First-principles data

rhombohedral Sb2Te3 (antimony(III) telluride) (space group R-3m, #166), V_Te× (6-fold site), 35-atom cell, Te-rich
functional: PBE+D3(BJ)
defect formation energy: 1.97 eV

cubic NiCo3Si8 (space group Pm-3m, #221), Cu_Co, 1 in 6
functional: GGA-PBE
density of states within about 0.4 eV of the Fermi level: 0.201 states/eV per atom

rhombohedral Si2GeSn (space group R3m, #160), (11-20)-oriented surface, 4.1 Å film, hydrogen-capped
functional: GGA-PBEsol
ionization potential: 5.02 eV

rutile GeO2 (space group P42/mnm), neutral O vacancy, 24-atom cell, Ge-rich
functional: TPSS
remark: doubtful: it includes the strain energy of another functional's geometry
defect formation energy: 2.00 eV